- Ga4PSb3 (space group No. 65): PET-OMAD-S (machine-learned potential) volume per atom 21.5 Å³ per atom